Calculated properties

According to MACE-MPA-0 (machine-learned potential), InGa<sub>2</sub>BSb<sub>4</sub> in Pm (remark: without LO-TO splitting) has a highest zone-center phonon of 409 cm-1.